With PET-OMAD-S (machine-learned potential), we obtain for trigonal Y2HfAs3 in P-3m1 (remark: without LO-TO splitting) a highest zone-center phonon frequency of 223 cm-1.

With r²SCAN, we obtain for monoclinic Hg2Cd2Se3Te in Pm ((100) biaxial strain, ε = +0.75%) a longest distance from Se to its first shell of neighbours of 2.716 Å and a strain normal to the (100) plane of -0.637 %.

With vdW-DF-cx, we obtain for rhombohedral K3BiF6 in R3 an elastic constant C44 of 11.27 GPa, a highest zone-centre vibration of the computed cell of 427.3 cm⁻¹, a Poisson's ratio (Hill average) of 0.357, a longitudinal speed of sound in a polycrystal of 3.587 km/s, a transverse speed of sound in a polycrystal of 1.693 km/s and an elastic Debye temperature of 210.3 K.

With MACE-MPA-0 (machine-learned potential), we obtain for ZnHg4Se4Te in I-4m2 a lowest optical phonon at the zone centre (negative if imaginary) of 17.17 cm⁻¹.